Simulation summary

EtI adsorbed on bare Ru(0001), associative (non-dissociative) adsorption at 0.99 nm⁻² / rev-vdW-DF2 (remark: at best metastable, as a reacted form is lower in r2SCAN+rVV10) / shortest adsorbate–surface I–Ru distance 2.69 angstrom
clean (0001) face of Al2O3 in the alpha phase, surface Al atom (bonded to 3 O, and to N of the adsorbate; 0.3 Å above the adsorbate-free surface's top heavy atom; one of 2 alike) beside intact adsorbed SiH(NMe2)3, coverage = 0.73/nm2 / PBEsol ΔSCF on r²SCAN+rVV10 geometries (remark: its lab check passed, but had no case like this) / Al 2p3/2 core-level shift with respect to the substrate line -0.24 eV